DFT results

InNb$_4$Pd in Cmmm / DFT-r2SCAN / near-Fermi-level density of states (DOS, window half-width ≈ 0.4 eV): 0.684 states/eV per atom
Re2S2TeSe in Imm2, 1 + 1 superlattice / DFT (LDA) / near-Fermi-level density of states (DOS, window half-width ≈ 0.4 eV): 0.140 states/eV per atom
HfSeTe in P-3m1 / BEEF-vdW / near-Fermi-level density of states (DOS, window half-width ≈ 0.4 eV): 0.214 states/eV per atom
Au$_3$CaGa in I4mm / DFT-PBEsol / near-Fermi-level density of states (DOS, window half-width ≈ 0.4 eV): 0.390 states/eV per atom
A15 AuV$_3$ in Pm$\bar{3}$n / OFR2 / near-Fermi-level density of states (DOS, window half-width ≈ 0.4 eV): 1.365 states/eV per atom
HfS$_8$VW$_2$ in Pmm2, 1 + 1 superlattice / r²SCAN+D3(BJ) (remark: doubtful: the average over energy may be far from the value at the Fermi level itself, and can even change the other way) / near-Fermi-level density of states (DOS, window half-width ≈ 0.4 eV): 0.454 states/eV per atom
AsPZn in R3m / DFT-r2SCAN / near-Fermi-level density of states (DOS, window half-width ≈ 0.4 eV): 0.302 states/eV per atom
GeNb$_5$RuSi in Pmm2, 1 + 1 superlattice / MS-B86bl / near-Fermi-level density of states (DOS, window half-width ≈ 0.4 eV): 0.517 states/eV per atom
Fe$_2$SiV in F$\bar{4}$3m / rMS-RPBEl (remark: doubtful) / near-Fermi-level density of states (DOS, window half-width ≈ 0.4 eV): 0.650 states/eV per atom / spin polarization around the Fermi energy: -23.27 % / largest single-site spin moment (m$_{max}$): 2.417 μ_B
Sc2TaNbN4 in R3m, 1 + 1 superlattice / WC / near-Fermi-level density of states (DOS, window half-width ≈ 0.4 eV): 0.096 states/eV per atom
CuGa$_2$InLa in Imm2 / DFT-PBEsol / near-Fermi-level density of states (DOS, window half-width ≈ 0.4 eV): 0.310 states/eV per atom
AsHfMn$_2$P in P4/mmm, 1 + 1 superlattice / DFT-PBEsol / near-Fermi-level density of states (DOS, window half-width ≈ 0.4 eV): 0.844 states/eV per atom
ordered Cd$_{0.5}$Hg$_{0.5}$O in Pmma, 1 + 1 superlattice / r²SCAN+D4 / near-Fermi-level density of states (DOS, window half-width ≈ 0.4 eV): 0.150 states/eV per atom
CoRu$_2$Sb in P4/mmm / DFT-r2SCAN (remark: not the ground state) / near-Fermi-level density of states (DOS, window half-width ≈ 0.4 eV): 0.659 states/eV per atom / spin polarization around the Fermi energy: -12.03 % / largest single-site spin moment (m$_{max}$): 2.199 μ_B
GaNY$_3$ in Pm$\bar{3}$m / rSCAN / near-Fermi-level density of states (DOS, window half-width ≈ 0.4 eV): 0.365 states/eV per atom
CdMg$_4$Ti$_2$Zn in P4/mmm, 1 + 1 superlattice / DFT (LDA) (remark: not the ground state) / near-Fermi-level density of states (DOS, window half-width ≈ 0.4 eV): 0.896 states/eV per atom / largest single-site spin moment (m$_{max}$): 0.000 μ_B
HfTiO in P2/m, 1 + 1 superlattice / DFT-PBEsol / near-Fermi-level density of states (DOS, window half-width ≈ 0.4 eV): 0.389 states/eV per atom
TaTiSi2 in Pmc21, 2 + 2 superlattice / MS-B86bl / near-Fermi-level density of states (DOS, window half-width ≈ 0.4 eV): 0.491 states/eV per atom
CoSe$_3$V in P2$_1$/m / optPBE-vdW / near-Fermi-level density of states (DOS, window half-width ≈ 0.4 eV): 0.719 states/eV per atom
Co$_4$Cu$_3$Ni$_3$Pt$_2$ in Pmc2$_1$, 2 + 2 superlattice / DFT-PBEsol / near-Fermi-level density of states (DOS, window half-width ≈ 0.4 eV): 1.099 states/eV per atom / spin polarization around the Fermi energy: -61.66 % / largest single-site spin moment (m$_{max}$): 1.741 μ_B
GeS$_4$Sc$_6$Si in Pmmm, 1 + 1 superlattice / DFT (LDA) / near-Fermi-level density of states (DOS, window half-width ≈ 0.4 eV): 0.340 states/eV per atom
CsI$_6$KRu in R$\bar{3}$m, 2 + 2 superlattice / DFT-PBEsol / near-Fermi-level density of states (DOS, window half-width ≈ 0.4 eV): 0.832 states/eV per atom / spin polarization around the Fermi energy: -39.60 % / largest single-site spin moment (m$_{max}$): 1.212 μ_B
Ni$_2$Si$_2$Zr in I4/mmm / revTPSS / near-Fermi-level density of states (DOS, window half-width ≈ 0.4 eV): 0.596 states/eV per atom
AsPSbY$_3$ in P4/mmm, 1 + 1 superlattice / TPSS (remark: doubtful: the k-mesh, or the interpolation on it, may be too coarse) / near-Fermi-level density of states (DOS, window half-width ≈ 0.4 eV): 0.119 states/eV per atom